DFT results

atomic chlorine on the bare Rh(111) surface, areal density of adsorbates: 1.01 nm⁻² | rev-vdW-DF2 | length of the shortest adsorbate-to-surface Cl-Rh bond: 2.42 Å